BaLaPd2Ga2 in P-3m1 by PET-MAD-S 1.6 (machine-learned potential) (remark: without LO-TO splitting) => top optical phonon 171 cm⁻¹
orthorhombic Co4Zr3Ge4 in No. 71, (001) plane strained biaxially by -1.6% by DFT (r2SCAN) (remark: without LO-TO splitting) => top optical phonon 316 cm⁻¹